Simulation summary

AlB3P4, freestanding sheet / DFT (PBEsol) / avg. NN distance rNN: 1.915 Å / thickness excluding van der Waals radii: 0.000 Å / lattice parameter along the a axis: 6.789 Å / average nearest-neighbor distance around B (CN = 3): 1.898 Å / average nearest-neighbor distance around Al (CN = 3): 2.160 Å
ordered In0.5Ga0.5Se (P-3m1, #164), freestanding sheet, 4 layers / PBE+D3(BJ) / avg. NN distance rNN: 2.571 Å / thickness excluding van der Waals radii: 29.74 Å / average spacing between neighboring layers: 8.169 Å
Ni2TlS2(101) slab (I4/mmm, #139), 7.1 Å film / DFT (r2SCAN) / avg. NN distance rNN: 2.301 Å / z_max − z_min of the slab's atomic positions: 6.269 Å / shortest interatomic distance d_min: 2.093 Å
FeCoB (Fmmm), (110) surface, 5.3 Å film / DFT (PBEsol) / avg. NN distance rNN: 2.029 Å / z_max − z_min of the slab's atomic positions: 4.630 Å / shortest interatomic distance d_min: 1.964 Å
NiAl3(11-20) slab (R-3m, #166), 8.6 Å film / DFT (PBE) / avg. NN distance rNN: 2.492 Å / z_max − z_min of the slab's atomic positions: 7.146 Å / shortest interatomic distance d_min: 2.326 Å
MgPdO2(10-10) slab (R-3m, #166), 5.3 Å film / DFT (PBEsol) / avg. NN distance rNN: 1.947 Å / z_max − z_min of the slab's atomic positions: 4.832 Å / shortest interatomic distance d_min: 1.902 Å
LiScS2(11-20) slab (R-3m, #166), 5.5 Å film / DFT (PBE) / avg. NN distance rNN: 2.476 Å / z_max − z_min of the slab's atomic positions: 3.805 Å / shortest interatomic distance d_min: 2.436 Å
body-centered tetragonal In(001) slab, 13.5 Å film / DFT (PBEsol) / avg. NN distance rNN: 3.269 Å / z_max − z_min of the slab's atomic positions: 11.32 Å